Relaxed structures from a DFT study of an O vacancy near the interface of HfO2/SiO2 on Si(001)

They can include metastable forms and reference structures, such as a clean host or a free molecule. Learned potentials proposed many of the starting structures, and made any amorphous part.

A periodic cell (H8Hf66O259Si244, charge +1, net moment 1 μB), relaxed in HSE06:
577
Lattice="10.8885 10.8885 0 -10.8885 10.8885 0 1.0762 -0.3654 37.9438" pbc="T T T"
O -8.028 13.608 0.141
O 2.87 13.609 0.143
O -2.562 8.101 0.189
O -2.56 18.991 0.201
Si -1.423 9.257 0.259
Si -6.85 14.729 0.288
Si 4.047 14.731 0.287
Si -1.42 20.145 0.268
Si 1.602 1.724 0.422
Si 2.008 7.045 0.381
Si -6.779 9.385 0.426
Si 4.109 9.377 0.425
Si 1.612 12.613 0.426
Si 2.013 17.938 0.379
Si -3.684 6.966 0.485
Si -3.677 17.853 0.502
Si -1.706 3.566 0.625
Si -3.375 12.676 0.58
Si 7.512 12.681 0.606
Si -1.704 14.454 0.62
Si 0.247 8.144 1.546
Si -8.055 10.937 1.622
Si 2.838 10.935 1.622
Si 0.25 19.03 1.55
Si 3.033 5.452 1.717
Si -5.248 8.187 1.74
Si 5.641 8.186 1.746
Si -2.4 10.894 1.713
Si 8.49 10.893 1.723
Si -5.211 13.661 1.66
Si 5.676 13.667 1.675
Si 3.036 16.342 1.714
Si -2.576 5.383 1.796
Si -2.57 16.266 1.804
Si 0.109 2.757 1.857
Si 0.111 13.646 1.854
Si -1.1 6.79 2.992
Si -9.356 9.53 2.998
Si 1.532 9.53 2.996
Si -3.85 9.564 3.043
Si 7.038 9.563 3.049
Si -6.613 12.262 2.978
Si 4.275 12.26 2.983
Si -1.096 17.676 2.997
Si 1.566 4.153 3.068
Si -6.54 6.796 3.121
Si 4.347 6.794 3.124
Si 1.567 15.043 3.065
Si -1.097 1.286 3.192
Si -3.958 4.109 3.161
Si -1.098 12.174 3.186
Si -3.96 14.99 3.156
Si -2.534 2.705 4.432
Si 0.216 5.485 4.434
Si -7.971 8.186 4.379
Si -2.48 8.16 4.366
Si 2.916 8.185 4.379
Si -5.254 10.91 4.378
Si 5.635 10.91 4.383
Si -7.956 13.623 4.375
Si -2.534 13.59 4.429
Si 2.932 13.624 4.376
Si 0.22 16.372 4.437
Si -2.479 19.046 4.369
Si -5.242 5.467 4.535
Si -10.626 10.831 4.495
Si 0.261 10.832 4.492
Si -5.241 16.35 4.533
Si -1.152 4.088 5.766
Si 4.255 4.077 5.797
Si -3.827 6.834 5.8
Si 1.57 6.842 5.772
Si -6.599 9.539 5.754
Si -1.149 9.493 5.788
Si 4.288 9.538 5.754
Si -3.903 12.247 5.772
Si 6.986 12.249 5.773
Si -9.278 12.256 5.783
Si 1.609 12.256 5.782
Si -1.152 14.974 5.764
Si 4.255 14.967 5.797
Si -3.828 17.718 5.798
Si 1.573 17.73 5.773
Si -1.149 20.381 5.79
Si 0.217 2.725 7.124
Si 2.912 5.469 7.127
Si -5.224 8.189 7.13
Si 5.664 8.187 7.129
Si -2.522 10.882 7.105
Si 8.367 10.883 7.105
Si -5.247 13.614 7.131
Si 0.216 13.613 7.124
Si 5.641 13.615 7.132
Si 2.914 16.358 7.128
Si -2.492 5.446 7.156
Si 0.21 8.155 7.157
Si -7.932 10.903 7.153
Si 2.955 10.903 7.152
Si -2.492 16.332 7.155
Si 0.211 19.043 7.157
Si -1.17 1.36 8.465
Si -3.887 4.08 8.488
Si 1.563 4.113 8.48
Si -6.591 6.808 8.481
Si -1.142 6.805 8.527
Si 4.296 6.807 8.48
Si -9.314 9.527 8.488
Si -3.858 9.545 8.492
Si 1.573 9.527 8.488
Si 7.029 9.545 8.491
Si -1.17 12.247 8.465
Si -6.571 12.265 8.514
Si 4.317 12.265 8.514
Si -3.886 14.967 8.487
Si 1.563 15.001 8.479
Si -1.142 17.692 8.526
Si 2.955 2.783 9.825
Si 5.65 5.444 9.849
Si -7.934 8.18 9.848
Si 2.954 8.179 9.847
Si 0.171 10.866 9.817
Si 11.06 10.867 9.817
Si -2.538 13.593 9.843
Si 8.35 13.594 9.843
Si 2.955 13.671 9.826
Si -5.238 5.444 9.851
Si 0.212 5.441 9.875
Si -2.52 8.176 9.867
Si 8.369 8.176 9.865
Si -5.191 10.911 9.859
Si 5.697 10.91 9.859
Si 0.213 16.329 9.874
Si 1.563 1.378 11.059
Si 1.564 12.266 11.059
Si -1.202 4.084 11.183
Si -3.899 6.816 11.207
Si 1.587 6.82 11.206
Si 6.989 6.816 11.204
Si -6.531 9.534 11.186
Si 4.357 9.532 11.185
Si -1.2 14.972 11.181
Si 1.587 17.709 11.205
Si 4.317 4.104 11.258
Si -1.181 9.537 11.253
Si 9.708 9.538 11.251
Si -3.859 12.246 11.276
Si 7.029 12.246 11.275
Si 4.317 14.993 11.258
Si 0.174 2.653 12.417
Si -7.919 10.974 12.388
Si 2.969 10.972 12.387
Si 0.176 13.542 12.417
Si -2.549 5.464 12.559
Si 2.966 5.516 12.593
Si -5.205 8.182 12.62
Si 0.221 8.173 12.566
Si 5.683 8.179 12.619
Si -5.211 13.618 12.643
Si 5.678 13.618 12.644
Si -2.548 16.353 12.554
Si 2.967 16.405 12.593
Si 0.222 19.062 12.564
Si -2.556 10.849 12.685
Si 8.332 10.849 12.684
Si 1.529 4.043 13.689
Si -9.22 9.606 13.729
Si 1.669 9.605 13.729
Si 1.531 14.931 13.69
Si -1.159 6.817 13.916
Si -6.609 12.204 13.914
Si -1.1 12.212 13.911
Si 4.279 12.202 13.913
Si 9.787 12.211 13.911
Si -1.158 17.706 13.912
Si -6.636 6.926 14.033
Si 4.253 6.922 14.035
Si -3.874 15.015 14.002
Si 7.012 15.013 14.008
Si -3.883 9.48 14.138
Si 7.005 9.479 14.136
Si 2.62 2.521 15.049
Si 0.043 5.179 15.049
Si 2.621 13.407 15.049
Si 0.045 16.069 15.047
Si 0.564 0.189 15.146
Si 0.564 11.076 15.146
Si -2.164 2.97 15.168
Si -7.608 8.781 15.203
Si 3.28 8.778 15.203
Si -5.79 10.405 15.216
Si 5.098 10.402 15.215
Si -2.163 13.862 15.164
Si -5.033 5.772 15.295
Si 5.858 5.768 15.295
Si 8.241 7.846 15.448
Si -2.648 7.846 15.453
O 1.564 1.398 15.59
O 1.565 12.285 15.591
O -1.049 4.084 15.654
O -1.048 14.975 15.652
O -3.825 6.765 15.758
O 7.064 6.766 15.756
H 0.827 5.8 16.138
H 0.828 16.692 16.136
O 3.04 3.339 16.39
O 3.046 14.221 16.392
O 0.32 10.255 16.549
O -2.726 13.099 16.496
O 8.168 13.092 16.502
O 0.321 21.145 16.549
H -5.511 10.83 16.617
H 5.378 10.829 16.617
O 5.131 5.394 16.705
O 2.497 8.66 16.675
O 5.12 16.298 16.705
O 2.501 19.554 16.676
O -1.98 8.103 16.945
O -1.977 18.992 16.938
Si 1.292 9.371 17.517
Si 1.292 20.261 17.517
Si 2.582 3.399 17.935
Si 2.582 14.285 17.935
O -4.423 14.43 17.922
O 6.47 14.446 17.898
O -0.848 5.936 17.991
Si -3.028 13.615 17.994
Si 7.857 13.623 17.993
O -0.85 16.822 17.985
O 1.065 4 18.077
Si 5.31 4.65 18.113
O 1.065 14.887 18.07
Si 5.307 15.545 18.108
Si -1.096 7.524 18.183
O 0.339 8.266 18.214
Si -1.095 18.411 18.176
O 0.341 19.15 18.209
O -1.672 3.498 18.483
O -1.671 14.382 18.482
O 3.819 4.221 18.617
Si -0.392 4.512 18.631
O -8.226 12.806 18.552
O 2.661 12.807 18.56
O 3.82 15.11 18.616
Si -0.392 15.399 18.627
O -8.925 10.273 18.685
O 1.97 10.272 18.68
O -3.407 12.389 18.953
O 7.461 12.416 18.97
O -4.957 5.58 19.288
O 5.932 5.58 19.289
Si -8.829 11.666 19.501
Si 2.06 11.662 19.503
O -1.864 7.76 19.627
O -1.864 18.651 19.618
O 0.558 1.287 19.881
O 0.556 12.163 19.883
O -4.226 10.088 19.975
O 6.658 10.104 19.977
O -0.189 4.744 20.211
Si -3.357 11.446 20.244
Si 7.531 11.458 20.248
O -0.183 15.635 20.204
O 9.122 11.157 20.442
O -1.768 11.149 20.462
Si -4.525 5.198 20.799
Si -4.522 16.094 20.802
O -7.966 11.507 20.854
O 2.925 11.498 20.855
Si -0.503 1.046 21.044
O -3.087 4.547 21.097
Si -0.502 11.93 21.051
O -3.08 15.449 21.1
Si -1.701 7.994 21.223
Si -1.694 18.888 21.212
Hf -4.901 8.806 21.285
Hf 5.993 8.819 21.29
O -5.622 15.068 21.443
O 5.256 15.064 21.433
O -4.537 6.664 21.512
O 6.353 6.678 21.505
O -0.551 8.954 21.638
O -3.828 12.116 21.63
O 7.082 12.117 21.647
O -0.548 19.858 21.618
O 3.244 5.791 21.673
O 3.227 16.677 21.657
Hf -1.192 4.479 21.812
Hf -1.183 15.369 21.81
O -0.872 2.424 21.893
O -6.75 8.255 21.886
O 4.152 8.263 21.908
O -0.859 13.316 21.895
O -3.054 8.558 22.034
O 7.843 8.566 22.028
O -1.588 6.581 22.077
O -1.574 17.48 22.07
O 1.542 18.624 22.148
O 2.834 3.182 22.175
Si 3.876 4.398 22.197
O 1.556 7.735 22.151
O 2.829 14.06 22.163
Si 3.86 15.283 22.174
O 0.154 0.303 22.329
O 0.156 11.184 22.334
Si 3.013 7.217 22.377
Si 3 18.105 22.362
O -5.471 10.269 22.573
O 5.425 10.282 22.585
Hf 3.124 11.946 22.761
Hf -7.773 11.957 22.759
Hf 0.693 9.258 23.133
O 0.374 15.713 23.149
Hf 0.688 20.154 23.122
O 0.361 4.818 23.156
Hf -3.331 6.641 23.326
O -8.301 9.991 23.278
O 2.593 9.988 23.286
Hf -3.322 17.539 23.314
Hf -4.318 11.755 23.514
Hf 6.576 11.775 23.527
O -6.013 12.836 23.569
O 4.878 12.845 23.584
O 1.569 1.853 23.72
O 1.579 12.729 23.718
O 3.818 15.517 23.83
O -4.428 15.919 23.835
Hf -0.466 1.58 23.932
O 3.829 4.623 23.854
O -4.435 5.008 23.851
Hf -0.458 12.454 23.942
O -2.058 4.889 23.977
O 3.34 7.227 24.049
O -5.033 7.62 24.037
O -2.489 12.891 24.004
O 8.393 12.932 24.029
O -2.044 15.774 23.95
O 3.325 18.122 24.04
O 5.876 7.629 24.055
Hf -6.455 9.22 24.117
Hf 4.444 9.213 24.12
Hf 1.832 3.858 24.173
Hf 1.829 14.737 24.167
Hf -0.483 6.056 24.728
O 0.563 7.844 24.661
O -0.249 10.639 24.74
O 10.623 10.656 24.74
Hf -0.48 16.946 24.723
O 0.558 18.749 24.658
O -2.178 7.477 24.774
O -2.178 18.347 24.782
O -4.686 10.177 24.895
O 6.224 10.192 24.906
Hf 5.034 5.94 24.997
Hf -3.395 14.516 25.015
Hf 4.998 16.826 24.961
O -7.199 11.245 25.081
O 3.711 11.234 25.081
Hf 7.494 14.536 25.073
O 0.099 3.079 25.267
O 0.118 13.966 25.264
O 1.348 5.498 25.463
O -4.324 12.587 25.522
O 6.57 12.608 25.548
O 1.363 16.4 25.451
Hf -6.361 13.097 25.699
Hf 4.53 13.08 25.708
O 2.701 3.029 25.889
O 2.716 13.914 25.878
O -5.307 14.916 25.939
Hf 2.148 7.326 26.006
O -7.199 8.798 26.022
O 3.702 8.779 26.018
O 5.553 14.933 25.959
Hf 2.136 18.238 25.989
O -4.211 6.312 26.293
O 6.681 6.3 26.345
O 3.738 6.029 26.51
O -2.282 9.803 26.518
O 8.605 9.794 26.525
O 3.742 16.94 26.512
O -1.157 6.004 26.6
O -1.108 16.919 26.607
Hf -2.595 7.631 26.764
Hf 8.289 7.601 26.781
Hf 10.524 10.445 26.787
Hf -0.36 10.46 26.79
Hf -4.072 10.681 26.75
Hf 6.828 10.677 26.758
O 1.446 0.798 26.885
O 1.267 9.132 26.864
Hf -7.873 10.495 26.916
Hf 3.015 10.466 26.907
O 1.465 11.679 26.871
O -2.899 14.67 26.911
O 1.268 20.036 26.875
O -2.98 3.749 27.044
O -0.972 1.484 27.072
Hf 0.935 2.738 27.149
O -0.947 12.373 27.059
Hf 0.956 13.621 27.159
O -6.195 11.806 27.345
O 4.703 11.768 27.355
O -4.382 8.849 27.554
O 6.493 8.869 27.582
Hf -4.446 5.022 27.843
Hf -4.382 15.825 27.901
O -0.938 7.941 28.011
O -0.929 18.854 28.025
O 1.925 6.902 28.059
O 1.899 17.818 28.057
O -0.512 3.942 28.199
O -3.627 12.063 28.178
O 7.271 12.071 28.224
O -0.473 14.834 28.198
O 2.239 3.775 28.326
O 2.339 14.667 28.298
Hf -2.008 13.42 28.382
Hf 8.905 13.391 28.402
Hf 3.368 5.47 28.497
O -5.983 14.591 28.475
Hf 3.311 16.444 28.504
O -2.913 6.173 28.559
O 5.131 14.51 28.6
O -2.868 17.084 28.551
Hf -0.969 5.878 28.745
Hf -0.935 16.772 28.745
O 5.201 6.408 28.849
O -5.729 6.45 28.838
O 2.781 9.678 28.848
O -8.133 9.736 28.889
O -0.26 10.332 28.877
O 10.602 10.36 28.878
Hf 0.831 8.511 28.963
Hf 0.804 19.435 28.985
Hf 5.554 12.629 29.242
Hf -5.297 12.796 29.204
O 0.853 1.9 29.402
Hf 5.745 8.34 29.402
Hf -5.119 8.381 29.392
O 0.928 12.79 29.361
O -3.586 14.378 29.415
O -5.485 10.508 29.642
O 5.361 10.474 29.691
O -7.173 12.415 29.888
O 3.68 12.358 29.907
O 0.152 6.952 30.101
O 0.173 17.847 30.107
Hf 2.332 2.978 30.217
Hf 2.369 13.883 30.2
O -1.608 12.772 30.261
O 9.181 12.79 30.313
O 2.864 5.106 30.377
O -3.505 8.241 30.365
O 7.353 8.231 30.392
O 2.845 16.026 30.369
Hf 3.522 10.321 30.546
Hf -7.277 10.391 30.531
Hf 0.006 11.395 30.578
Hf 10.892 11.365 30.617
O -1.363 4.638 30.759
O -1.323 15.53 30.762
O -6.467 8.512 30.901
O 4.386 8.471 30.907
O 0.985 9.361 30.867
O 0.868 20.266 30.897
O -5.034 13.387 31.242
O 5.926 13.368 31.227
Hf -2.952 14.14 31.406
Hf 7.975 14.072 31.536
O 1.935 0.853 31.606
O 1.936 11.726 31.624
O 1.054 3.69 31.693
O 1.093 14.562 31.688
Si -3.165 8.413 31.934
Si -0.312 4.511 31.97
Si 7.71 8.393 31.956
O 3.58 14.309 32.003
Si -0.281 15.372 31.978
O 3.509 3.391 32.059
O -3.832 4.903 32.056
Hf 0.29 7.879 32.14
O -3.813 15.811 32.096
O -1.701 7.861 32.174
O -1.718 18.715 32.189
Hf 0.272 18.742 32.154
O 2.402 7.213 32.277
O -3.427 9.95 32.334
O -1.011 10.963 32.252
O 9.876 11.008 32.307
O 2.41 18.108 32.261
O 7.481 9.933 32.366
Hf 2.519 5.189 32.475
Si -6.061 13.486 32.51
Si 4.867 13.49 32.493
Hf 2.548 16.084 32.474
O 0.343 5.827 32.611
O -3.057 12.593 32.617
O 0.376 16.696 32.61
O -4.366 7.578 32.737
O -7.691 9.842 32.695
O 3.223 9.845 32.726
O 7.803 12.56 32.746
O 6.504 7.58 32.772
Si -2.471 11.133 32.925
O -6.645 12.001 32.854
O 4.255 12.026 32.856
O 4.735 16.847 32.937
O 4.731 5.945 32.961
Hf -6.823 7.966 32.967
Hf 4.064 7.95 32.987
Si 8.423 11.098 32.998
Si -8.153 11.363 32.998
Si 2.753 11.371 33.007
O -1.137 3.593 33.078
Si -4.502 5.932 33.076
Si 6.38 5.93 33.115
O -1.094 14.476 33.09
O -5.459 14.185 33.849
O 5.452 14.187 33.842
O 0.295 8.716 33.929
O 0.278 19.604 33.932
O 1.917 0.779 34.314
O 1.935 11.676 34.324
O 2.433 5.209 34.428
O 2.457 16.105 34.425
O -3.688 5.825 34.484
O -2.606 10.962 34.546
O -3.699 16.72 34.523
O 8.292 10.91 34.614
Si -0.898 3.426 34.755
O 3.419 7.616 34.829
Si -0.888 14.323 34.753
O 3.428 18.516 34.815
O 0.628 2.879 35.077
O 0.638 13.773 35.095
O -1.629 7.452 35.231
O 3.492 2.514 35.326
O -1.262 4.897 35.289
O -2.082 13.389 35.261
O 3.501 13.418 35.325
O 8.812 13.366 35.267
O -1.252 15.794 35.297
O -1.629 18.34 35.251
Si -0.14 8.135 35.364
Si -5.771 13.666 35.382
Si 5.127 13.667 35.377
Si 2.454 17.357 35.447
Si -0.14 19.023 35.372
Si 1.96 1.944 35.455
Si -2.407 6.054 35.473
Si 2.439 6.458 35.454
O 6.213 12.442 35.506
O -4.675 12.45 35.509
Si 1.97 12.842 35.462
Si -2.403 16.939 35.493
Si -3.063 12.128 35.567
Si 7.822 12.113 35.592
O 0.933 6.985 35.721
O 0.945 17.878 35.712
O -0.09 9.212 36.605
O -5.45 14.668 36.623
O 5.455 14.664 36.622
O -0.083 20.098 36.614
O 1.871 1.253 36.911
O 2.858 5.896 36.915
O 1.886 12.143 36.915
O 2.87 16.795 36.909
O -3.034 5.999 36.965
O -3.024 16.878 36.986
O -2.732 11.677 37.068
O 8.137 11.686 37.099
H -0.165 3.61 37.227
H -5.06 9.593 37.157
H 5.827 9.582 37.155
H -0.158 14.51 37.229
O -6.788 7.891 37.893
O 4.099 7.883 37.895
